## hexagonal CaNi2Ga (P6_3/mmc, hexagonal)
PBEsol results
computed Eg: 0.00 eV

## trigonal BaZnPH (P3m1, trigonal)
AM05 results
average volume per atom: 19.0 A^3/atom

## monoclinic CdAlGeN3 (P2_1, monoclinic)
HSE06 results
E_form: -0.51 eV/atom

## trigonal Mg2Al2S2Se3 (P-3m1, trigonal)
rVV10 results
harmonic average of the effective mass of holes over crystal directions: 0.531 m_0
polycrystalline shear modulus in the Voigt-Reuss-Hill approximation: 21.97 GPa
Young's modulus (Voigt–Reuss–Hill average): 55.98 GPa
elastic tensor component C11: 97.69 GPa
elastic tensor component C12: 33.30 GPa

## monoclinic SiGeO4 (Cc, monoclinic)
PET-OMat-S (machine-learned potential) results
highest Gamma-point phonon wavenumber of the calculated cell: 1074 cm⁻¹
mixing energy relative to GeO2 and SiO2 in the Ama2 structure: 14.25 meV per atom

## tetragonal NiCuN (P4/nmm, tetragonal), at 12 GPa
r2SCAN-L results
DOS near EF (about ±0.2 eV): 0.505 states/eV per atom

## rhombohedral SrCaBr2 (R-3m, rhombohedral), +1.5% uniaxial strain along [1-100]
PET-OMat-S (machine-learned potential) results
average volume per atom: 43.2 A^3/atom

## Zn4SSe3 (Cm), -1.5% biaxial strain in the (001) plane
PBEsol results
εs: 9.9